amorphous oxide with a metal composition of In:Ga:Zn = 3:1:1, O atom (bonded to 4 In at 2.11 to 2.36 Å), defect-free quenched configuration #1 by HSE06 on r²SCAN geometries (remark: such values missed their lab check; a learned potential made the glass) → ¹⁷O NMR quadrupolar coupling parameter C_Q 3.13 MHz
amorphous SiO2 film surface with an areal OH density of 4.1/nm², reaction O-H* + SiH3(NiPr2) → O-SiH3* + HNiPr2 (SiH3(NiPr2) = (diisopropylamino)silane), supercell area 1.45 nm², p_gas = 10 Pa by transition-state theory on rev-vdW-DF2//r²SCAN+rVV10 (remark: this method missed its lab check on sticking probabilities; one patch of a glass that a learned potential made; the reference surface relaxed to a lower form; the slab has a lower form) → log10 of the net turnover frequency in s⁻¹ at 150 °C, neglecting competing reactions 4.2, log10 of the net turnover frequency in s⁻¹ at 250 °C, neglecting competing reactions 3.3, log10 of the net turnover frequency in s⁻¹ at 350 °C, neglecting competing reactions 2.4, log10 of the net turnover frequency in s⁻¹ at 450 °C, neglecting competing reactions 1.7
silicon-I, Sn_Si, lowest-energy configuration for each charge state by r2SCAN → principal value of the isotropic elastic dipole tensor, P, for q = 0 (positive = expansive) 7.1 eV
gas-phase reaction Ru(acac)2(CO)2 → Ru(acac)(CO)2 + acac, acac: acetylacetonate by ωB97M(2)//PBE0-D3(BJ) (remark: not checked against measurements) → enthalpy of reaction at 298 K 335.0 kJ/mol
CH2NCH2 adsorbed on CoAl(110) exposing both Al and Co atoms by RPBE//rev-vdW-DF2 (remark: the same calculation in rev-vdW-DF2 missed its lab check) → formation energy relative to CH4(g), NH3(g) and H2(g) 3.01 eV
1,3-dimethylimidazol-2-ylidene adsorbed on diamond(100)-(2×1), with one H on each dimer atom, molecular adsorption, coverage 0.99 nm⁻² by ωB97M-V//r²SCAN+rVV10 (remark: not checked against measurements) → adsorption energy (negative if bound) -0.62 eV
amorphous oxide with a metal composition of In:Ga:Zn = 1:1:4, O atom (bonded to 1 In and 3 Zn at 1.97 to 2.19 Å) (the higher in coupling of 2 such), defect-free quenched configuration #2 by HSE06 on r²SCAN geometries (remark: such values missed their lab check; a learned potential made the glass) → ¹⁷O NMR quadrupolar coupling parameter C_Q 2.85 MHz
amorphous Al2O3 film surface with an areal OH density of 7.2/nm², bis(ethylcyclopentadienyl)ruthenium adsorbed on a full inhibitor layer of (dimethylamino)trimethylsilane (bound by SiMe3(NMe2) + H* → SiC3H9* + C2H7N; 2.7 per nm²), less one molecule per cell,, 1.11 nm² surface unit cell by rev-vdW-DF2//r²SCAN+rVV10 (remark: not checked against measurements; one patch of a glass that a learned potential made; the slab has a lower form) → adsorption energy of the intact molecule, negative when bound -0.84 eV
a regular Si-Si bond with added H near the interface of SiO2 on Si(001) (model 3), 1.6 Å into the Si from interface 1 by r2SCAN (remark: one site in one model; the passivant doesn't stay bonded at the defect; the defect moves or rebonds away from this site; the same calculation in HSE06 missed its lab check) → defect level (+1/0) above EV of silicon 0.06 eV
Cu (Fm-3m), F-H pair (F on Cu's site and interstitial H), 108-site supercell, 2.40 Å apart, sharing no host neighbours, H beside 5 Cu by r2SCAN (remark: not checked against measurements) → E_bind (> 0 attractive, < 0 repulsive) 0.298 eV
Al (Fm-3m), Fe on Al's site by PBEsol (remark: this method missed its lab check) → Ω_rel -13.3 Å^3, formation energy sensitivity to equibiaxial tensile strain in the (111) plane, ∂E_form/∂ε 76 meV/%, strain coefficient of the formation energy for uniaxial stress along [100], tension positive 20 meV/%
Zr (zirconium) (P63/mmc, No. 194), N trapped at a vacancy, N at a site neighboring 5 Zr by r²SCAN+rVV10 on rescaled r²SCAN geometries (remark: not checked against measurements; a site further from the vacancy may bind it more) → vacancy trapping energy of interstitial nitrogen neglecting zero-point energy (positive when trapping is favorable) -0.55 eV, energy released when the vacancy captures an interstitial N atom (positive if exothermic, with r²SCAN zero-point correction) -0.54 eV
[Ga(H2O)6]³⁺(aq) + C2H3N3(aq) ⇌ [Ga(C2H3N3)(H2O)5]³⁺(aq) + H2O, ligand, in any protonation state: 1,2,4-triazole by r²SCAN-D4/SMD//B3LYP-D4 with 12 explicit outer waters (remark: the same calculation in ωB97M-V/SMD missed its lab check; the method's mean absolute error on like measurements is 1.9 log units) → log K for binding at 25 °C 3.4
OH adsorbed on Ni/Si-terminated NiSi(010) (axes b < a < c) by r²SCAN+rVV10//rev-vdW-DF2 (remark: the same calculation in rev-vdW-DF2 missed its lab check) → reaction energy of formation from gaseous H2O and gaseous H2 -1.39 eV
Si-substituted In2O3 (Ia-3, 6.25% of the In sublattice, dopant concentration 1.9×10²¹ cm⁻³), ordered array of neutral impurities, 6 nearest-neighbor O, pure host's r2SCAN lattice, local symmetry -3, spin-orbit coupling neglected by LAK on r²SCAN geometries (remark: not checked against measurements; another form is close in energy, and other methods may prefer it) → shift on doping of the fourth-lowest level into which the valence band edge splits 0.124 eV, spectral weight of the fourth-lowest level into which the valence band edge splits 19 %
amorphous In-Ga-Zn oxide (In:Ga:Zn = 3:1:2), In atom (bonded to 5 O at 2.07 to 2.23 Å), defect-free, quenched sample 5 by HSE06 on r²SCAN geometries (remark: such values missed their lab check, which had only other elements; a learned potential made the glass) → quadrupole coupling constant C_Q of ¹¹⁵In 341 MHz
YB12 (yttrium dodecaboride) (Fm-3m, No. 225), cell and coordinates from the r²SCAN meta-GGA by r²SCAN+SOC + Boltzmann transport with a constant mean free path (remark: the same calculation in r2SCAN missed its lab check) → Hall carrier density at 295 K from the absolute value of the average Hall coefficient 1.32 ×10²² cm⁻³, Hall mobility at 295 K divided by the mean free path in nm 2.55 cm2/V·s
amorphous HfO2 with 6.7 OH per nm², reaction O-H* + HfCl4 → O-HfCl3* + HCl at a full inhibitor layer of butylphosphonic acid (bound by BuPO3H2 + OH* → PC4H10O3* + H2O; 3.3 per nm²), less one molecule per cell,, 1.19 nm² cell by r²SCAN+rVV10 (remark: an unconfirmed saddle; one patch of a glass that a learned potential made) → d(H–Cl) of the reacting pair at the TS 1.30 angstrom, d(Hf–O) of the reacting pair at the TS 2.09 angstrom, d(O–H) of the reacting pair at the TS 2.07 angstrom, d(Hf–Cl) of the reacting pair at the TS 4.14 angstrom
ZrO2 (zirconium dioxide) (P42/nmc, No. 137), C_i by r²SCAN with HSE06 band edges (remark: a further charge may be stable; a lower state may be missing) → highest stable defect charge state 4 e, lowest stable charge state 0.00 e
3C-SiC (F-43m), Fe on Si's site, neutral by PBEsol (remark: from a small supercell, whose images affect the defect strongly) → onsite force constant Φii of the iron atom along any direction 21.7 eV/Å²
polar orthorhombic (Pca21) Hf0.5Zr0.5O2 with Zn on 9.38% of the cation sites and compensating vacancies on 4.69% of the O sites, zero external stress, one Zr15Hf14Zn3O61 SQS supercell, one domain, index 1 for the long axis and 3 for the polar axis, pointing along P relative to fluorite by r2SCAN (remark: not checked against measurements; linear only in small strains) → stiffness matrix element C11 324 GPa, stiffness matrix element C22 355 GPa, stiffness matrix element C33 356 GPa, stiffness matrix element C23 120 GPa, stiffness matrix element C13 100 GPa, stiffness matrix element C12 129 GPa
Cu2O(100) with 5.6×10¹⁴ cm⁻² bridging OH (copper native oxide model), reaction AlMe3 → AlMe2* + Me* (AlMe3 = trimethylaluminium), 1.43 nm² surface unit cell by rev-vdW-DF2//r²SCAN+rVV10 (remark: r2SCAN+rVV10 missed its lab check on barriers; the saddle covers only part of the step) → ΔE‡ (from the adsorbed state) 1.07 eV, TS energy relative to separated reactants -0.08 eV
Ti at the coincidence interface of Ru(0001) with Ti(0001), most stable site, one solute atom per 1.01 nm², matched at 16:13 surface cells, rotated by 13.9°, Ti strained by 2.2% and 2.2% by r2SCAN (remark: an idealized interface, with no sites tried inside the Ti) → distance from the Ti solute to the nearest Ru atom 2.62 angstrom, local magnetic moment of the Ti solute from Hirshfeld analysis 0.00 Bohr magnetons, volume of the Voronoi polyhedron around the Ti solute 13.9 Å^3
CsCl-type PdAl, cell and coordinates from the r²SCAN meta-GGA by r2SCAN → resistivity–mean free path product, constant-λ approximation 8.11 ×10⁻¹⁶ Ω m²